Computed values

Q: What does r²SCAN+rVV10 give for the reaction GeCl3* → GeCl2* + Cl* (decomposition of an adsorbed fragment; the group's Cl moves to a surface Ge atom that is two bonds from its site, and its Ge atom bonds to a surface Ge atom that is two bonds from its site) at the two atoms of one dimer (Ge-GeCl3 and Ge-Cl) on otherwise clean silicon (001)-(2×1) surface whose top atomic layer is germanium (2.36 nm² slab cell) (remark: not checked against measurements)?
A: The reaction energy to the product at the most stable site found is -0.47 eV.

Q: What does r²SCAN+rVV10//rev-vdW-DF2 give for the surface reaction NH3(ads) + Cl(ads) → NH2(ads) + HCl(ads) on Rh(211) bearing 5.6 preadsorbed Cl per nm² (simulation cell of 1.07 nm² in the surface plane) (remark: not checked against measurements; the slab's lower magnetic state isn't used)?
A: The reaction energy E_rxn, non-interacting separate adsorbates is 1.24 eV.

Q: What does RPBE//rev-vdW-DF2 give for the reaction MoCp(CO)(NO)* → MoCp(NO)* + CO* on Mo(111) (remark: this method puts whole depositions too far uphill)?
A: The reaction energy E_rxn, non-interacting separate adsorbates is 0.29 eV.

Q: What does rev-vdW-DF2 give for the reaction Ir(EtCp)(cod)* + H* → Ir(cod)* + EtCpH* on Ir(211) (EtCpH: 1-ethylcyclopentadiene, cod: 1,5-cyclooctadiene) (remark: this method puts whole depositions too far uphill; an adsorbate's ring lies on the surface, and has nearly left its metal)?
A: The reaction energy E_rxn, non-interacting separate adsorbates is -1.35 eV.

Task: estimate the r²SCAN+rVV10//rev-vdW-DF2 result for the reaction (Cp)* → cyclo[CCHCHCHCH]* + H* on Al-terminated NiAl(100) (remark: not checked against measurements).
Answer: reaction energy E_rxn, non-interacting separate adsorbates 0.15 eV

Task: estimate the r²SCAN+rVV10 result for the reaction Al-O + NH3 → Al-NH2 + H-O of one molecule with one Al-O bond in non-crystalline Al3O3N (one typical site, r(Al–O) = 1.77 Å, CN of attacked Al = 3 O + 1 N, CN of leaving O = 3 Al, θ(Al–O–Al) = 112°, 114° from the reacting bond) (remark: this method missed its lab check on reaction energies; a learned potential made the glass; other bonds change too; the search is unsure in glasses with a metal; the attacked bond doesn't fully break).
Answer: reaction energy ΔE referenced to the isolated molecule and the bare glass, negative if favorable 2.15 eV

Q: What does RPBE//rev-vdW-DF2 give for the loss of one H atom from adsorbed AlHF2 to the Pt(111) surface, leaving AlF2* and H* (remark: this method puts whole depositions too far uphill)?
A: The reaction energy E_rxn, non-interacting separate adsorbates is -1.72 eV.

Task: estimate the optB88-vdW//rev-vdW-DF2 result for the reaction Si3H8* → SiH3SiH2* + SiH3* on Si-terminated IrSi(011) (axes b < a < c) precovered with 7.6 Si per nm² (simulation cell of 1.57 nm² in the surface plane) (remark: not checked against measurements).
Answer: reaction energy E_rxn, non-interacting separate adsorbates -1.11 eV

Q: What does ωB97M-V//r²SCAN+rVV10 give for the reaction PH3(g) + CH3* → PH2* + CH4(g) (exchange with a surface group; the molecule's H atom bonds to the surface group's C atom, and the rest of the molecule stays on the surface) at a surface Ga atom at the trench's edge on otherwise bare β2(2×4)-reconstructed GaAs(001) surface (neighbouring As atom carrying H, lateral cell area 2.55 nm²) (remark: not checked against measurements)?
A: The E_rxn (separated products vs. separated reactants) is -0.14 eV, the overall reaction energy at the best site found, separated reactants to separated products is -0.68 eV, the product-complex energy relative to the separated reactants (products adsorbed, not yet desorbed) is -0.40 eV and the energy required to desorb the gaseous product is 0.26 eV.

Q: What does r²SCAN+rVV10//rev-vdW-DF2 give for the reaction CH3OH* → CH3O* + H* on Sc/Si-terminated ScSi(010) (axes c < a < b) (remark: not checked against measurements)?
A: The reaction energy E_rxn, non-interacting separate adsorbates is -1.33 eV.

Q: What does RPBE//rev-vdW-DF2 give for the reaction Ni(NO)* → Ni* + NO* on Ni/Si-terminated NiSi(010) (axes b < a < c) (remark: this method puts whole depositions too far uphill)?
A: The reaction energy E_rxn, non-interacting separate adsorbates is -0.42 eV.

Task: estimate the RPBE//rev-vdW-DF2 result for the surface reaction CoH(PF3)4_ads → Co(PF3)4_ads + H_ads on CoSi2(110), Co/Si termination (remark: this method puts whole depositions too far uphill).
Answer: reaction energy E_rxn, non-interacting separate adsorbates 0.83 eV